Task: estimate the r2SCAN meta-GGA result for O-deficient site (V_O) with added H close to the a-La₂O₃/a-SiO₂ interface (0.3 Å into the amorphous SiO2 from interface 1) (remark: one site in one model; includes a wider rearrangement of the stack; its depth differs with its charge; not checked against measurements).
Answer: hydrogen binding energy with respect to interstitial H 3.5 Å into amorphous SiO₂ (positive = bound), Fermi level at the conduction-band minimum of amorphous La₂O₃ 0.27 eV